Calculated properties

| compound | space group | system | functional | maximum host-atom displacement [Å] |
|---|---|---|---|---|
| IrFeV6 | Pm-3 | neutral N_i center, 32-atom cell | r2SCAN | 0.382 |
| Ag3RbTe2 | P-3m1 | neutral H_i center, 36-atom cell | HSE06 | 0.237 |
| Sn2GeS2Se4 | P3m1 | neutral F_i center, 36-atom cell | r2SCAN+D3(BJ) | 1.362 |
| SnGe8Si3 | Cm | neutral V_Si center (next to 3 Ge and 1 Si), 24-atom cell | r2SCAN | 2.092 |